Simulation summary

Compound; Space group; Method; E_f [eV per atom]
RuY3I3; P21/m, monoclinic; DFT-r2SCAN; -1.15